Computed values

According to DD-RSH-CAM, Pd replacing Mo (PdMo) in 2H-MoSe$_2$ (P6$_3$/mmc) has a minimum Pd–Se interatomic distance in charge state +1 of 2.45 Å, a Pd off-site displacement, q = +1 of 0.41 Å, a minimum Pd–Se interatomic distance in charge state 0 of 2.41 Å, a Pd off-site displacement, q = 0 of 0.58 Å, a minimum Pd–Se interatomic distance in charge state -1 of 2.41 Å and a Pd off-site displacement, q = -1 of 0.62 Å.